Calculated properties

[PET-MAD-S 1.6 (machine-learned potential)] rocksalt mercury(II) sulfide (remark: doubtful: it includes the strain energy of another functional's geometry): energy difference ΔE with respect to the P3221 phase = 180.4 meV per atom